Computed values

Calculations on Nb₄Sn₃ (I4/mmm) with rev-vdW-DF2 yield a DOS near E_F (about ±0.2 eV) of 0.660 states/eV per atom.
Calculations on a film, in (100) orientation, of Sc₄SiPS₂ (about 10 Å thick) with HSE (remark: doubtful) yield a DOS near E_F (about ±0.2 eV) of 0.213 states/eV per atom.
Calculations on a (100) slab of SmCu₂Sn₂ (P4/nmm) (4.4 Å film) with r²SCAN yield a DOS near E_F (about ±0.2 eV) of 1.042 states/eV per atom, a spin polarization around the Fermi energy of 30.99 % and a largest local magnetic moment (spin contribution) of 5.408 μ_B.
Calculations on YScZnIn (F4̄3m) with HSE yield a DOS near E_F (about ±0.2 eV) of 0.523 states/eV per atom and an average v_F of 4.390 10⁵ m/s.
With HSE, we obtain for a (101̄0) slab of Ca₃Pd₂In₃Ge (P6̄2m) (13.1 Å film) a DOS near E_F (about ±0.2 eV) of 0.312 states/eV per atom.
With LDA, we obtain for Ti2Ag (I4/mmm) a DOS near E_F (about ±0.2 eV) of 0.739 states/eV per atom and an average v_F of 3.247 10⁵ m/s.
Calculations on a film, in (112̄0) orientation, of Hf₄InC₂Sb (about 8 Å thick (on the ordered crystal's own axes)) with N12 yield a DOS near E_F (about ±0.2 eV) of 0.541 states/eV per atom.
With HSE, we obtain for a (112̄0) slab of LiYbPb (P6̄m2) (7.3 Å film) a DOS near E_F (about ±0.2 eV) of 0.328 states/eV per atom.
With AM05, we obtain for a (110) slab of SrLa₂ (I4/mmm) (13.2 Å film) (remark: doubtful) a DOS near E_F (about ±0.2 eV) of 1.494 states/eV per atom.
With GAM, we obtain for the (010) surface of ZrGe (Cmcm) (5.0 Å film) a DOS near E_F (about ±0.2 eV) of 0.521 states/eV per atom.
Calculations on a (110) slab of MnFe₂PdNi₂ (P4/mmm) (7.4 Å film) with r²SCAN yield a DOS near E_F (about ±0.2 eV) of 0.631 states/eV per atom, a spin polarization around the Fermi energy of -50.54 % and a largest local magnetic moment (spin contribution) of 4.158 μ_B.
With HSE, we obtain for a (112̄0) slab of ordered Zr₀.₅Ti₀.₅As (P3̄m1) (5.5 Å film) a DOS near E_F (about ±0.2 eV) of 0.388 states/eV per atom.